DFT results

Compound	Symmetry	Functional	Result
MgPd2Sb	Immm	r²SCAN	mean density of states in a window of roughly ±0.4 eV centred on E$_F$ 0.303 states/eV per atom
Mg2RuGa3	R-3m	r²SCAN	mean density of states in a window of roughly ±0.4 eV centred on E$_F$ 0.378 states/eV per atom
C$_6$SiSn$_5$	Cm	r²SCAN	mean density of states in a window of roughly ±0.4 eV centred on E$_F$ 0.099 states/eV per atom; G$_H$ 79.75 GPa; polycrystalline Young's modulus (Hill) 197.4 GPa; largest normal-mode wavenumber at the simulation cell's Brillouin-zone center 947.2 cm-1; excess enthalpy over a mechanical mixture of Imm2 SiC and Imm2 SnC 65.82 meV per atom; Poisson's ratio ν$_H$ in the Hill approximation 0.237
Ca2Fe4B4ON	Cmmm	optB88-vdW	mean density of states in a window of roughly ±0.4 eV centred on E$_F$ 0.445 states/eV per atom; spin polarization near the Fermi level -36.51 %; maximum local spin moment 1.354 μB
Co$_3$Ni$_8$Pd	C2/m	GGA-PBEsol	mean density of states in a window of roughly ±0.4 eV centred on E$_F$ 1.270 states/eV per atom; spin polarization near the Fermi level -67.81 %; G$_H$ 112.0 GPa; polycrystalline Young's modulus (Hill) 288.9 GPa; largest normal-mode wavenumber at the simulation cell's Brillouin-zone center 310.3 cm-1; maximum local spin moment 1.769 μB
Cu$_{10}$GeSn	C2/m	LDA	mean density of states in a window of roughly ±0.4 eV centred on E$_F$ 0.275 states/eV per atom
Au$_2$BiSbSr$_2$	P$\bar{4}$m2	AM05	mean density of states in a window of roughly ±0.4 eV centred on E$_F$ 0.135 states/eV per atom
GeTi$_2$	I4/mcm	r2SCAN+rVV10	mean density of states in a window of roughly ±0.4 eV centred on E$_F$ 0.557 states/eV per atom
Ga$_4$La$_2$LuZr$_3$	C222	LDA	mean density of states in a window of roughly ±0.4 eV centred on E$_F$ 1.092 states/eV per atom
Mo5WH6	P-62m	LDA	mean density of states in a window of roughly ±0.4 eV centred on E$_F$ 0.468 states/eV per atom
Ag$_3$Mg$_2$Sc	P4/mmm	GAM	mean density of states in a window of roughly ±0.4 eV centred on E$_F$ 0.627 states/eV per atom
B$_7$N$_3$P$_2$Sb$_2$	R3m	SCAN	mean density of states in a window of roughly ±0.4 eV centred on E$_F$ 0.135 states/eV per atom